First-principles data

* substrate-free ZrO2 film 6 cation layers thick, cut parallel to the (001) plane of the tetragonal P42/nmc crystal, top and bottom surfaces each with 2 O swapped for as many NH per 26 Å², Miller indices of the 3.6 × 3.6 × 5.2 Å cell: r²SCAN+rVV10 (remark: not checked against measurements) change from the bulk in the spacing between cation layers 1 and 2 (counted from the surface, mean of both faces) -3.7 %, change from the bulk in the spacing between cation layers 2 and 3 (counted from the surface, mean of both faces) 0.2 %, change from the bulk in the spacing between cation layers 3 and 4 (counted from the surface, mean of both faces) 0.1 %
* slab model of the orthorhombic Pca21 HfO2 (011) surface (free-standing, 8 cation layers), polar axis ∥ c, surface O-to-Cl exchange (2 Cl per O) at a coverage of 1 exchanged O per 37 Å² on each face: r²SCAN+rVV10 (remark: not checked against measurements; it may have no barrier to the lower form; only metastable) change from the bulk in the spacing between cation layers 1 and 2 (counted from the polarization's positive face) -14.3 %, change from the bulk in the spacing between cation layers 2 and 3 (counted from the polarization's positive face) 8.5 %, change from the bulk in the spacing between cation layers 3 and 4 (counted from the polarization's positive face) -1.8 %, change from the bulk in the spacing between cation layers 4 and 5 (counted from the polarization's positive face) 2.9 %, change from the bulk in the spacing between cation layers 5 and 6 (counted from the polarization's positive face) -2.3 %, change from the bulk in the spacing between cation layers 6 and 7 (counted from the polarization's positive face) 13.7 %
* a free-standing (-111) film of 5 cation layers cut from monoclinic (P21/c) Hf0.5Zr0.5O2, Hf and Zr in alternate planes, with 1 × (O replaced by 2 Cl) on each face per 44 Å² cell: r²SCAN+rVV10 (remark: not checked against measurements) change from the bulk in the spacing between cation layers 1 and 2 (counted from the face with the higher vacuum level) -0.4 %, change from the bulk in the spacing between cation layers 2 and 3 (counted from the face with the higher vacuum level) 0.3 %, change from the bulk in the spacing between cation layers 3 and 4 (counted from the face with the higher vacuum level) 0.3 %, change from the bulk in the spacing between cation layers 4 and 5 (counted from the face with the higher vacuum level) -0.7 %